First-principles data

compound	space group	system	method	remark	result
pristine Ru(0001)	-	inhibitor layer of methanesulfonic acid (bound by MeSO3H → CH3SO3* + ½ H2), cell footprint 1.57 nm²	RPBE//r2SCAN+rVV10	r2SCAN+rVV10 missed its lab check on layers' densities and losses	differential reaction energy per molecule between coverages of 0 and 0.6 nm⁻² -0.77 eV; differential reaction energy per molecule between coverages of 0.6 and 1.3 nm⁻² -0.57 eV; differential reaction energy per molecule between coverages of 1.3 and 1.9 nm⁻² -0.57 eV; differential reaction energy per molecule between coverages of 1.9 and 2.5 nm⁻² -0.42 eV; differential reaction energy per molecule between coverages of 2.5 and 3.2 nm⁻² -0.35 eV; differential reaction energy per molecule between coverages of 3.2 and 3.8 nm⁻² -0.29 eV
TiN(100) + 16.8 O/nm² (adsorbed on the bare surface)	-	removal of one surface atom as NO(g), simulation cell with a 0.71 nm² cross-section parallel to the surface	RPBE//r2SCAN+rVV10	not checked against measurements; a rebuilt layer, which a real surface needn't reach; an upper bound; the slab may be too thin	energy of removal at the most favourable site found, using surface ligands where any are needed 5.05 eV
Mn-decorated bcc Mo Σ3(110) twist GB	-	1 solute atom per 0.84 nm²	RPBE	the same calculation in r2SCAN missed its lab check	solute segregation energy to the lowest-energy site from a substitutional site in bulk Mo (negative if bound) -0.10 eV
Al	Fm-3m	free-standing 1.27 nm diameter [111] nanowire, 55 atoms per repeat	DFT (r2SCAN)	-	g(EF), electronic density of states per atom at the Fermi level 0.395 states/(eV atom)